Computed values

Q: What does PBE give for Al2GaInO6 (R3) (under biaxial strain of -1.2% in the (0001) plane)?
A: The effective mass of electrons is 0.32 mₑ.

Task: estimate the LDA result for B3Ga4P7 (Cm) (ε_[001] = -1.5%, uniaxial).
Answer: effective mass of electrons 0.35 mₑ